scheelite-type BaWO4 [#88], neutral interstitial fluorine, 24 atoms/cell by DFT-r2SCAN => net spin magnetisation per cell 1 μ_B, highest spin magnetic moment among all atomic sites 0.582 μ_B